DFT results

α-cristobalite SiO<sub>2</sub>(101) surface with 4.9 single silanol groups per nm², C atom (in C2H7HfO3Zn; bonded to 3 H and C) of the adsorbed product of the step Hf-O-H* + ZnEt2 → Hf-O-ZnEt* + C2H6 (earlier: HfCl4 binds at O-H and loses Cl as HCl, then H2O replaces the grafted group's Cl with OH, releasing HCl (three times)), 0.61 nm⁻² coverage; HSE06 ΔSCF on r²SCAN+rVV10 geometries (remark: its lab check passed, but had no case like this; the product may have lower forms); core-level C 1s binding energy (from the vacuum level of the adsorbate-free surface, calibrated to one measured line) 290.07 eV